Computed values

Calculations on ZrS$_{2}$O$_{6}$ in Pa$\bar{3}$, #205 with PBE yield an electron effective mass of 1.06 m_e.